DFT results

Compound; Symmetry; Theory; Calculated density [g cm⁻³]; Decomposition energy (negative if stable) [meV/atom]; Cohesive energy [eV/atom]
WMoO6; Pmn21; r2SCAN+rVV10; 6.35; 49; 6.10